Computed values

Rh4Zn3Sb [I4/mmm, No. 139] was studied in r²SCAN, where its cell volume per atom equals 14.1 Å^3/atom. Within DD-RSH-CAM with spin-orbit coupling, MgCd2Te3 [Cc, No. 9] is found to have a theoretical band gap of 2.33 eV. Within HSE06, Sr3TaO6 [P2_1/c, No. 14] is found to have a theoretical direct gap E_g^dir of 0.33 eV. CdSnSbP [Cc] was studied in derived from HSE06, and from the study of doping limits (r2SCAN+rVV10, against HSE06's band edges), where its energy difference between the n-type and p-type doping limits equals 0.95 eV. Within r²SCAN, BaGa(0001) [R-3m, No. 166] is found to have a surface energy γ of 0.30 J/m^2. Within HSE06, Sc2Br3 [C2/m, No. 12] is found to have a theoretical band gap of 1.10 eV. Within r²SCAN, V36C23P [Pmm2, No. 25] (spin polarization neglected) is found to have a cell volume per atom of 9.8 Å^3/atom. Within r²SCAN, EuMnO3 [Pnma, No. 62] is found to have a theoretical band gap of 0.00 eV. Within PBE0, K2NaAlAs2 [Ibam, No. 72] is found to have a theoretical band gap of 2.44 eV. Within r²SCAN, the (110) surface of Ta4Ir [I4/m] is found to have a surface energy γ of 2.91 J/m^2. Within r2SCAN+rVV10, BiCrO3 [Pnma, No. 62] is found to have a compression modulus of 197 GPa. Within r²SCAN, LiMg2Ag2(103) [I4/mmm, No. 139] is found to have a surface energy γ of 0.84 J/m^2. NiRu3As6P2 [P2/m, No. 10] was studied in r²SCAN, where its net spin moment equals 0.00 μ_B/atom. Within r²SCAN, Sc3P2Te [P6_3/mmc, No. 194] is found to have a cell volume per atom of 20.8 Å^3/atom. Within r²SCAN, a helium interstitial defect (He_i) in SrNb4O6 [P4/mmm, No. 123] is found to have a He binding energy (one added atom) of -1.19 eV, an excess volume of the cell with one added He atom over the pristine cell of 2.2 Å^3 and a change in total magnetic moment of the cell on adding one He atom of 0.00 μB. Zn2SnS4 [I-42m] was studied in HSE06, where its theoretical direct gap E_g^dir equals 2.82 eV and its theoretical E_gap with SO coupling equals 2.81 eV.